Task: estimate the PBEsol ΔSCF on r²SCAN+rVV10 geometries result for an N atom (in C6H20N4Ta; bonded to 2 C and Ta; one of 3 alike) of the adsorbed product of the step N-Ta(NMe2)4* + NH3 → N-Ta(NH2)(NMe2)3* + HNMe2 (earlier: Ta(NMe2)5 binds at N-H and loses NMe2 as HNMe2) on (0001) face of beta-Si3N4 bearing 6.0 NH2 and 6.0 NH species per square nanometre (coverage 0.67 per nm²) (remark: its lab check passed, but had no case like this; the product may have lower forms).
Answer: N 1s core-electron binding energy (CEBE) from the adsorbate-free substrate's vacuum level on a scale anchored to one measured line 402.16 eV and E_B(N 1s) − E_B(substrate N 1s) 1.61 eV

Task: estimate the HSE06 ΔSCF on r²SCAN+rVV10 geometries result for an N atom (in CH5AlN; bonded to 2 H and Al; accepting an H bond from O) of the adsorbed product of the step O-AlMe2* + NH3 → O-AlMe(NH2)* + CH4 (earlier: AlMe3 monomer binds at O-H and loses Me as CH4) on α-cristobalite SiO2(101) with 4.9 Q³ silanols/nm² (coverage 0.61 per nm²) (remark: its lab check passed, but had no case like this; the product may have lower forms).
Answer: N 1s core-electron binding energy (CEBE) from the adsorbate-free substrate's vacuum level on a scale anchored to one measured line 403.97 eV